Relaxed structures from a DFT study of interstitial H in a stack of monoclinic HfO2(010) between Mo(110) electrodes

They can include metastable forms and reference structures, such as a clean host or a free molecule. Learned potentials proposed many of the starting structures, and made any amorphous part.

A periodic cell (HHf56Mo75O112), relaxed in HSE06:
244
Lattice="10.59 0 0 -1.6816 10.0883 0 0.6864 0.2743 29.7696" pbc="T T T"
Mo 3.636 1.616 0.025
Mo 6.447 2.229 0.008
Mo 9.107 2.868 0.072
Mo 1.217 3.571 0.073
Mo 6.781 7.632 0.052
Mo 1.652 8.892 0.121
Mo 8.981 0.21 0.198
Mo 6.655 4.994 0.175
Mo 1.344 6.332 0.165
Mo 4.921 0.581 2.156
Mo 7.567 1.233 2.178
Mo 2.425 2.58 2.213
Mo 5.125 3.262 2.162
Mo 7.88 3.961 2.179
Mo -0.069 4.59 2.214
Mo 2.695 5.292 2.172
Mo 5.365 5.934 2.185
Mo 8.119 6.681 2.219
Mo 0.211 7.247 2.22
Mo 2.988 7.978 2.169
Mo 5.668 8.646 2.183
Mo 8.401 9.344 2.218
Mo 0.507 9.985 2.192
Mo -0.239 1.914 2.253
Mo 8.822 0.229 4.413
Mo 0.953 0.907 4.397
Mo 3.661 1.588 4.379
Mo 6.382 2.268 4.371
Mo 9.076 2.923 4.409
Mo 1.211 3.603 4.394
Mo 3.909 4.275 4.373
Mo 6.621 4.955 4.392
Mo 9.337 5.603 4.424
Mo 1.461 6.272 4.386
Mo 4.181 6.965 4.385
Mo 6.895 7.633 4.376
Mo -0.987 8.317 4.443
Mo 1.726 8.973 4.361
Mo 4.428 9.655 4.403
Mo 2.917 7.947 6.546
Mo 4.895 0.547 6.569
Mo 7.615 1.26 6.572
Mo 10.302 1.911 6.604
Mo 2.462 2.603 6.57
Mo 5.162 3.275 6.581
Mo 7.871 3.952 6.617
Mo -0.019 4.617 6.597
Mo 2.679 5.287 6.561
Mo 5.421 5.974 6.597
Mo 0.247 7.309 6.589
Mo 5.643 8.647 6.624
Mo 8.362 9.323 6.633
Mo 0.512 10.02 6.633
Mo 8.072 6.605 6.666
Mo 6.329 2.263 8.619
Mo 3.995 7.045 8.638
Mo 1.136 0.833 8.743
Mo 9.157 2.852 8.726
Mo 1.345 3.489 8.692
Mo 9.466 5.591 8.717
Mo -1.01 8.258 8.736
Mo 1.706 8.914 8.715
Mo 4.48 9.695 8.729
Mo 8.738 0.189 8.752
Mo 3.893 4.331 8.764
Mo 3.808 1.71 8.852
Mo 6.397 5.041 8.882
Mo 1.401 6.197 8.895
Mo 6.965 7.626 8.891
O 3.442 8.582 10.21
O 0.171 9.319 10.178
O 6.857 3.514 10.296
O 9.433 4.219 10.338
O 9.06 1.474 10.462
O 6.679 6.286 10.636
O 3.709 1.378 10.791
O 1.458 6.43 10.933
Hf 0.005 2.673 11.294
Hf -0.232 7.475 11.338
Hf 4.961 7.471 11.301
Hf 5.306 2.582 11.353
Hf 2.693 4.92 11.574
Hf 7.927 4.841 11.664
Hf 7.436 9.935 11.77
Hf 2.285 9.865 11.968
O 5.787 0.762 12.112
O 0.181 0.903 12.305
O 4.473 5.805 12.269
O 9.674 5.924 12.377
O 1.338 3.592 12.59
O 6.09 8.541 12.646
O 4.006 3.442 12.79
O 6.642 3.518 12.8
O 9.283 3.473 12.832
O 3.535 8.255 12.825
O 0.828 8.54 12.792
O 8.71 8.533 12.755
O 2.688 0.966 13.124
O 8.171 0.858 13.242
O 7.177 5.908 13.254
O 1.984 5.839 13.359
Hf -0.555 9.907 13.838
H 2.774 10.125 13.781
Hf 0.159 4.906 13.862
Hf 5.429 4.873 13.884
Hf 4.687 9.863 13.878
Hf 2.753 2.606 14.292
Hf 8.061 2.604 14.308
Hf 2.078 7.614 14.332
Hf 7.318 7.641 14.287
O 6.31 1.55 14.918
O 1.003 1.563 14.917
O 0.199 6.644 14.921
O 5.481 6.636 14.916
O 4.191 3.98 15.345
O 9.494 3.996 15.34
O 8.721 9.027 15.319
O 1.531 3.973 15.414
O 6.828 3.99 15.444
O 0.786 9.04 15.411
O 6.089 9.009 15.397
O 3.47 8.95 15.456
O 3.671 1.561 15.802
O 8.962 1.576 15.84
O 8.153 6.604 15.82
O 2.856 6.577 15.895
Hf 0.133 2.6 16.456
Hf 5.432 2.587 16.46
Hf -0.668 7.647 16.459
Hf 4.647 7.602 16.503
Hf 2.854 4.827 16.916
Hf 8.153 4.853 16.898
Hf 2.051 9.887 16.893
Hf 7.334 9.901 16.886
O 5.468 0.848 17.544
O 10.764 0.845 17.528
O 9.922 5.889 17.533
O 4.628 5.845 17.558
O 1.433 3.46 17.94
O 6.731 3.455 17.949
O 0.616 8.505 17.936
O 5.908 8.509 17.947
O 4.084 3.443 18.037
O 9.376 3.468 18.012
O 8.548 8.509 18.007
O 3.261 8.507 18.071
O 2.828 0.834 18.424
O 8.109 0.832 18.42
O 1.985 5.875 18.449
O 7.264 5.887 18.42
Hf -0.613 9.894 19.048
Hf 5.519 4.835 19.08
Hf 0.219 4.857 19.06
Hf 4.673 9.889 19.071
Hf 2.801 2.577 19.508
Hf 8.101 2.584 19.486
Hf 1.964 7.628 19.512
Hf 7.256 7.63 19.493
O 1.052 1.548 20.126
O 0.199 6.602 20.135
O 5.497 6.593 20.15
O 6.346 1.545 20.154
O 9.525 3.975 20.52
O 8.681 9.01 20.513
O 1.589 3.973 20.631
O 4.236 3.969 20.567
O 6.884 3.968 20.624
O 0.737 9.015 20.629
O 3.391 9.016 20.571
O 6.031 9.004 20.636
O 9.004 1.546 20.998
O 3.692 1.556 21.046
O 8.142 6.587 21.018
O 2.845 6.592 21.055
Hf 0.167 2.598 21.651
Hf 5.466 2.585 21.669
Hf -0.702 7.636 21.655
Hf 4.603 7.614 21.685
Hf 2.889 4.847 22.124
Hf 8.169 4.841 22.093
Hf 2.025 9.881 22.101
Hf 7.315 9.89 22.073
O 10.772 0.825 22.694
O 9.935 5.868 22.708
O 5.466 0.844 22.755
O 4.655 5.862 22.756
O 6.772 3.447 23.137
O 9.407 3.432 23.141
O 1.488 3.479 23.145
O 0.566 8.515 23.153
O 3.211 8.502 23.245
O 5.848 8.495 23.184
O 8.5 8.486 23.172
O 4.13 3.463 23.274
O 8.114 0.791 23.613
O 2.887 0.791 23.682
O 2.027 5.894 23.689
O 7.296 5.879 23.666
Hf 0.232 4.878 24.236
Hf -0.686 9.899 24.248
Hf 5.558 4.827 24.3
Hf 4.614 9.897 24.276
Hf 8.191 2.55 24.661
Hf 2.866 2.557 24.697
Hf 1.876 7.661 24.724
Hf 7.207 7.657 24.694
O 1.102 1.592 25.191
O 0.125 6.639 25.278
O 6.454 1.497 25.389
O 5.442 6.582 25.373
O 9.556 3.984 25.583
O 8.558 9.047 25.652
O 6.959 3.887 25.783
O 3.273 9.032 25.782
O 1.648 3.915 25.923
O 4.335 4.024 25.858
O 0.593 8.986 25.89
O 5.902 8.975 25.911
O 9.254 1.483 26.122
O 3.914 1.653 26.25
O 2.731 6.633 26.333
O 8.026 6.673 26.301
Hf 4.475 7.639 26.82
Hf 0.36 2.548 26.912
Hf 9.75 7.682 26.874
Hf 5.711 2.579 26.998
Hf 2.984 4.846 27.225
Hf 8.317 4.823 27.167
Hf 6.974 10.072 27.26
Hf 1.568 10.154 27.268
O 1.515 1.017 27.638
O 10.042 5.833 27.665
O 9.377 3.268 27.945
O 7.177 1.304 27.961
O 4.54 5.977 28.096
O 6.701 4.079 28.291
O 8.491 9.092 28.357
O 4.936 0.303 28.463
Mo 10.027 6.038 29.636
Mo 5 9.984 29.596
Mo 1.697 1.29 29.661
Mo 4.514 4.495 29.722
Mo -0.331 8.56 29.716
Mo 4.968 7.293 29.754
